Task: estimate the hybrid DFT (HSE06) result for the O interstitial at SiO2/4H-SiC interfaces on the two polar faces (4.6 Å into the 4H-SiC from interface 1, the Si face, (0001), of 4H-SiC against SiO2, bonded to 1 C + 1 Si at charge 0, bonded to 3 Si at charge -2) (remark: one site in one model; one charge is only metastable; a charge may be bound only by the small cell; this method missed its lab check).
Answer: Franck–Condon level for -1 → 0 above the valence band top of 4H-SiC 3.09 eV, Franck-Condon relaxation energy in charge state 0 after the vertical transition from -1 0.38 eV and configuration-coordinate difference ΔQ between the 0 and -1 charge states 1.0 amu^½ Å